r²SCAN run on C1 Hf1 W1 Zr1 in P-6m2, [0001] axis strained by -3%, remaining dimensions unchanged finished: density of states within about 0.2 eV of the Fermi level = 0.774 states/eV per atom, energy relative to the unstrained cell = 14.60 meV/atom, uniaxial stress, positive in tension = -9.790 GPa